Calculated properties

TaNd3O7 in Cmcm, orthorhombic by r²SCAN -> electron mass parallel to the c-axis 0.99 m0, effective mass of electrons along the crystallographic b axis 2.7 m0, electron effective mass m_e* along the a direction 4.7 m0
NpNiSrS3 in Cmcm, orthorhombic by r²SCAN -> electron effective mass m_e* along the a direction 0.32 m0, electron mass parallel to the c-axis 1.1 m0, effective mass of electrons along the crystallographic b axis 2.9 m0